DFT results

According to r²SCAN, GaAs (F-43m) (in shear on (110) along [001], other stresses relaxed) has a strain normal to the plane (at 21% shear strain) of 1.2 %, a strain normal to the plane (at 24.5% shear strain) of 1.9 %, a strain normal to the plane (at 28% shear strain) of 3.1 %, a strain normal to the plane (at 31.5% shear strain) of 6.0 %, a strain normal to the plane (at 33.2% shear strain) of 8.3 % and a strain normal to the plane (at 35% shear strain) of 11.8 %.

According to r²SCAN, an ordered alloy with C on 1 of 8 N sites in AlN (P63mc) (wurtzite structure, neutral Al8N7C cell of symmetry Cm, in shear on (10-10) along [-12-10], other stresses relaxed) (remark: the cell distorts with no load, and only one orientation of that was followed) has a strain normal to the plane (at 21% shear strain) of 1.9 %, a strain normal to the plane (at 22.8% shear strain) of 2.1 % and a strain normal to the plane (at 24.5% shear strain) of 2.3 %.

At the r²SCAN level, Mo (Im-3m) (under a constant hydrostatic pressure of 8 GPa, in shear on (112) along [-1-11], other stresses relaxed, stress and strain counted from the hydrostatic state) shows a strain normal to the plane (at 19.2% shear strain) of 0.7 % and a strain normal to the plane (at 21% shear strain) of 0.9 %.

At the r²SCAN level, an ordered alloy formed by replacing 1 out of every 16 Si atoms with Te in Si (Fd-3m, no. 227) (neutral Si15Te supercell, space group F-43m, (111)[11-2] shear, all other stress components relaxed) shows a strain normal to the plane (at 38.5% shear strain) of -0.4 %, a strain normal to the plane (at 42% shear strain) of -1.0 % and a strain normal to the plane (at 45.5% shear strain) of -1.7 %.

According to r²SCAN, InP (F-43m) (under a constant hydrostatic pressure of 4 GPa, in shear on (111) along [11-2], other stresses relaxed, stress and strain counted from the hydrostatic state) has a strain normal to the plane (at 21% shear strain) of -0.5 %, a strain normal to the plane (at 24.5% shear strain) of -0.8 %, a strain normal to the plane (at 28% shear strain) of -1.2 %, a strain normal to the plane (at 31.5% shear strain) of -1.5 %, a strain normal to the plane (at 35% shear strain) of -2.0 % and a strain normal to the plane (at 38.5% shear strain) of -2.5 %.

According to r²SCAN, Al2O3 (R-3c, no. 167) (corundum-type, isotropic in-plane tensile strain in (0001), zero stress normal to the plane) has a strain normal to the plane (at 12% biaxial strain) of -4.8 % and a strain normal to the plane (at 14% biaxial strain) of -5.4 %.

According to r²SCAN, GaN (P6_3mc, no. 186) (WZ, (0001)[2-1-10] shear loading, other σ_ij = 0) has a strain normal to the plane (at 21% shear strain) of 0.5 %, a strain normal to the plane (at 24.5% shear strain) of 0.6 %, a strain normal to the plane (at 28% shear strain) of 0.7 %, a strain normal to the plane (at 31.5% shear strain) of 0.6 % and a strain normal to the plane (at 35% shear strain) of 0.5 %.

According to r²SCAN, Ge (Fd-3m, no. 227) (fully relaxed (111)[11-2] shear deformation) has a strain normal to the plane (at 21% shear strain) of 0.4 %, a strain normal to the plane (at 24.5% shear strain) of 0.4 %, a strain normal to the plane (at 28% shear strain) of 0.3 %, a strain normal to the plane (at 31.5% shear strain) of 0.1 %, a strain normal to the plane (at 35% shear strain) of -0.2 % and a strain normal to the plane (at 38.5% shear strain) of -0.5 %.

At the r²SCAN level, C (Fd-3m) (under a constant hydrostatic pressure of 8 GPa, in shear on (111) along [11-2], other stresses relaxed, stress and strain counted from the hydrostatic state) shows a strain normal to the plane (at 1.4% shear strain) of 0.0 %, a strain normal to the plane (at 3.5% shear strain) of 0.1 %, a strain normal to the plane (at 7% shear strain) of 0.2 %, a strain normal to the plane (at 10.5% shear strain) of 0.4 %, a strain normal to the plane (at 14% shear strain) of 0.7 % and a strain normal to the plane (at 17.5% shear strain) of 1.1 %.

According to r²SCAN, RuAl (Pm-3m) (under a constant hydrostatic pressure of 8 GPa, in shear on (110) along [001], other stresses relaxed, stress and strain counted from the hydrostatic state) (remark: run without spin, though a magnetic state lies lower at the highest stress; past the first instability in r2SCAN) has a strain normal to the plane (at 21% shear strain) of 4.8 %, a strain normal to the plane (at 24.5% shear strain) of 6.1 %, a strain normal to the plane (at 28% shear strain) of 7.2 % and a strain normal to the plane (at 31.5% shear strain) of 8.3 %.